DFT results

| formula | symmetry | case | method | remark | mean atomic volume [Å³/atom] |
|---|---|---|---|---|---|
| TiZr2S5Se | Cm | - | r2SCAN+D3(BJ) | - | 22 |
| Ba3SrFe2Se9 | P3m1 | at 6 GPa | PET-OMat-S (machine-learned potential) | not the ground state | 24 |